Simulation summary

MFM capacitor at V = 0 (film: Pca21 ZrO2 (001), both electrodes: Mo (110)), 8 cation planes thick, bcc Mo strained to fit the film, abrupt single-domain model, polarization counted from cubic fluorite, with 1/2 O removed for each outermost cation at its top interface, at the bottom electrode; TASK on r2SCAN+rVV10 geometries (remark: the same calculation in r2SCAN+rVV10 missed its lab check; includes any change in the interface's bonding); electron barrier change ΔΦ_n upon polarization switching (away from the electrode minus toward it): -0.03 eV
amorphous In-Zn oxide (In:Zn = 1:1), O atom (bonded to 2 In and 2 Zn; 2.88 Å from the defect) at interstitial H (charge -1; as H on metal; nearest metals Zn at 1.7 Å, In at 1.9 Å, Zn at 2.9 Å, Zn at 3.3 Å and Zn at 3.4 Å); r2SCAN meta-GGA (remark: such values missed their lab check; a learned potential made the glass; usually not the lowest form at this charge; includes a lasting rearrangement of the glass); ¹⁷O C_Q: -2.32 MHz; EFG asymmetry parameter η: 0.52
zinc blende AlN co-doped with 25% Sr and 25% Sn on the cation sites, cell and ions relaxed to zero stress, single Al24Sr12Sn12N48 SQS cell; DFT (PBEsol) (remark: not checked against measurements); cell parameter a: 4.791 Å
aqueous H2O2/HCl oxidation of the edge Si(OH)2-Si bond on an H-terminated Si10 cage representing Si(100), 3 more explicit waters, c(etchant) = 1 mol/L, etchant preassembled, oxidation in multiple steps; r2SCAN-D4/SMD//B3LYP-D4 (remark: this method missed its lab check; the change with temperature is unreliable); log10 of the pseudo-first-order Eyring rate constant per bond in s⁻¹ at 80 °C and 1 mol/L preassociated etchant: 2.8
magnesium monoxide (MgO), magnesium-site scandium adjacent to the magnesium vacancy (Sc_Mg–V_Mg), Q = 0, S = 1/2, point group ~Cs; r2SCAN on HSE06 geometries (remark: HSE06, which gave the structure, may spread the hole too far); spin population summed over all Mg atoms: -0.02 electrons; spin population summed over all O atoms: 1.02 electrons; spin population summed over all Sc atoms: 0.00 electrons
amorphous In-Ga oxide (In:Ga = 1:2), Ga atom (neighbours O at 1.81, 1.95 and 1.96 Å; H at 1.54 Å; nearest metal Ga at 3.11 Å; 1.54 Å from the defect) at an O vacancy holding one H (charge -1; as H on metal; the missing O was bonded to 3 Ga; nearest metals Ga at 1.9 Å, Ga at 2.2 Å, Ga at 2.5 Å, Ga at 2.5 Å and Ga at 2.9 Å); r2SCAN meta-GGA (remark: not checked against measurements; a learned potential made the glass; metals trap two of the electrons, and in HSE06 such forms are almost never as stable as charge +1; includes a lasting rearrangement of the glass; without the cell's charged background, about 0.2 eV higher per unit of positive charge; with the core hole its sign may differ); initial-state Ga 1s core-level binding energy shift relative to the Ga average in the defect-free film: 0.02 eV; initial-state chemical shift of the Ga 1s XPS binding energy from the same atom's defect-free value: -0.09 eV
gallium monophosphide (GaP), gallium-on-phosphorus antisite (Ga_P), charge 0, spin 1, about C3v symmetry, nucleus: Ga with 3 P at 2.33 to 2.36 Å and 1 Ga at 2.50 Å, 2.5 Å from the atom with the most spin, mean of 3 alike; PBEsol on HSE06 geometries (remark: the ground state is unsure); spin-up minus spin-down electron count in the atom's Voronoi cell: 0.175 electrons
Si interstitial in a-Ta39Al14N47, largest interstitial voids as initial sites, relaxed, arithmetic mean over sites; RPBE on r2SCAN geometries (remark: not checked against measurements; a learned potential made the glass); dissolution energy relative to bulk Si: 1.61 eV
the reaction Ni(tmeda)Cl2(g) + BH3(g) → Ni(s) + BHCl2(g) + 2 C2H2(g) + 2 HCN(g) + 6 H2(g), tmeda: tetramethylethylenediamine; r2SCAN+rVV10//rev-vdW-DF2 (remark: this method missed its lab check, putting depositions too far uphill); ΔE_elec of reaction: 10.15 eV; reaction free energy at 200 °C with each gas at 1 bar: 2.27 eV; reaction free energy at 300 °C with each gas at 1 bar: 0.95 eV; reaction free energy at 400 °C with each gas at 1 bar: -0.38 eV
bare Ta(110), ordered monolayer of the sulfonic acid C10H5F17O3S (R-SO3H → RSO3* + ½ H2, R = 1H,1H,2H,2H-perfluorodecyl); rev-vdW-DF2 (remark: not checked against measurements; a small difference, which magnifies errors); incremental reaction energy per added molecule (2.61 → 3.26 nm⁻², negative if exothermic): -3.6 eV; incremental reaction energy per added molecule (3.26 → 3.72 nm⁻², negative if exothermic): -2.5 eV
sapphire (aluminium oxide), aluminum-site carbon adjacent to aluminum-site magnesium (C_Al–Mg_Al), q = -1, S = 1/2, approximately C1 symmetry; PBEsol on HSE06 geometries; spin population summed over all Al atoms: 0.06 electrons; spin population summed over all C atoms: 0.66 electrons; spin population summed over all Mg atoms: 0.00 electrons; spin population summed over all O atoms: 0.28 electrons
polar orthorhombic (Pca21) HfO2 with S on 6.25% of the anion sites, stress-free, Hf32O60S4 cell, uniform polarization reversal through the tetragonal structure; HSE06 on r2SCAN+rVV10 geometries (remark: not checked against measurements; the tetragonal structure is distorted); transition-state energy for polarization switching, relative to the initial polar state: 100.4 meV per formula unit
SiH2Cl2 adsorbed on fluorinated anatase TiO2(001), with 4.7 terminal F per nm², coverage 0.78 per nm², reacted: split into SiH2Cl (on O and Ti) and Cl (on Ti), 1 Si-Cl bond opened; HSE06-D3//r2SCAN+rVV10 (remark: not checked against measurements; the real surface's reconstruction is left out; other products may be lower); reactive adsorption energy relative to the gas-phase molecule (negative = exothermic): -0.90 eV
α-cristobalite SiO2(101) with a single-silanol density of 4.9 nm⁻², band of the O-H stretch of OH bonded to Ta (one mode per cell) at the reacting site after the step Ta-O-H* + HfCl4 → Ta-O-HfCl3* + HCl (earlier: TaCl5 binds at O-H and loses Cl as HCl, then H2O replaces the grafted group's Cl with OH, releasing HCl (four times)), in-plane cell area of 1.6 nm²; rev-vdW-DF2 (remark: the product may have lower forms); mean bond length ⟨r⟩ of the stretching bonds: 0.971 Å
a-InGaO (In:Ga = 2:1), Ga atom (bonded to 4 O; to 5 O without the defect; 3.64 Å from the defect) at an O vacancy (charge +2; the missing O was bonded to 4 In; nearest metals In at 2.1 Å, In at 2.2 Å, In at 2.4 Å, In at 2.7 Å and In at 3.2 Å); LAK on r2SCAN geometries (remark: such values missed their lab check; a learned potential made the glass); nuclear quadrupole coupling constant C_Q of ⁷¹Ga: 25.8 MHz
wurtzite GaN [P63mc], Cd on Ga's site next to Fe on Ga's site, charge -1, spin 5/2, about Cs symmetry, nucleus: N with 1 Fe at 1.90 Å, 2 Ga at 1.90 Å and 1 Cd at 2.19 Å, 1.9 Å from the atom with the most spin; r2SCAN on HSE06 geometries; ¹⁴N quadrupole coupling constant e²qQ/h: 0.66 MHz; spin-up minus spin-down electron count in the atom's Voronoi cell: 0.245 electrons